DFT results

RPBE gives W/Ag(111) (single adatom) (remark: the same calculation in r2SCAN+rVV10 missed its lab check on barriers) a hopping diffusion barrier in the easiest direction of 0.026 eV. RPBE-D3//r²SCAN+rVV10 predicts that NH3 adsorbed on bare diamond(100), with symmetric dimers (2×1) (coverage 0.99 per nm², intact) (remark: the same calculation in r2SCAN+rVV10 missed its lab check) has an adsorption energy (negative if bound) of -0.80 eV. ωB97M-V with measured sublimation enthalpies gives MoCl₄(g) + 2 CH₃OH(g) → Mo(s) + 2 HCHO(g) + 4 HCl(g) (remark: this method missed its lab check) a reaction enthalpy at 298 K of 1.43 eV. r²SCAN+rVV10//rev-vdW-DF2 gives Mo((CH3)3CNH2)((CH3)3CN)(NH) adsorbed on Mo/N-terminated β-Mo2N(001) (remark: the same calculation in rev-vdW-DF2 missed its lab check) a formation energy (against Mo(s), CH4(g), NH3(g) and H2(g)) of 3.50 eV. r²SCAN predicts that Os_Al-V_Al pair in cubic AlOs in Pm3̄m, #221 (remark: this method missed its lab check on diffusion in compounds; its lowest form is Os vacancy plus 2 × Os on Al's site; uses lower magnetic states in which it wasn't relaxed) has an effective formation energy (stoichiometric crystal at 300 °C) of 2.36 eV. r²SCAN gives an ordered alloy with Se on 1 of 16 Si sites in Si in Fd-3m (neutral Si15Se cell of symmetry F-43m, in tension along [111], other stresses relaxed) (remark: the structure may change to another form before the highest stress) a distance between the Si-Se neighbours that the load stretches most (at 4.4% tensile strain) of 3.456 Å, a distance between the Si-Se neighbours that the load stretches most (at 4.7% tensile strain) of 3.476 Å, a distance between the Si-Se neighbours that the load stretches most (at 5% tensile strain) of 3.477 Å, a distance between the Si-Se neighbours that the load stretches most (at 7.5% tensile strain) of 3.608 Å, a distance between the Si-Se neighbours that the load stretches most (at 10% tensile strain) of 3.745 Å and a distance between the Si-Se neighbours that the load stretches most (at 12.5% tensile strain) of 3.892 Å. r²SCAN+rVV10 gives Si dangling bond back-bonded to two Si and one O near the Al₂O₃/Si(001) interface (0.6 Å into the Si from interface 1, the upper (001) face of Si against Al2O3, total charge 0, reaction: Si• + NH3 → Si-NH2 + H) (remark: one path at one site in one model; the bonds that change differ from those named; the released atom ends up bonded, not free; not checked against measurements) an energy of the transition state relative to the neutral dangling bond alone and NH3 in the gas of 0.21 eV and an energy of the final state relative to the neutral dangling bond alone and NH3 in the gas of -0.04 eV. PBEsol ΔSCF on r²SCAN geometries gives the complex formed by the Cu interstitial and a C atom occupying an O lattice site in low quartz (SiO₂) (charge -1, atom: C with 3 Si at 1.75 Å, part of the defect) (remark: such values missed their lab check) a core-level C 1s binding-energy shift (relative to C on Si's site at charge 0) of -10.85 eV.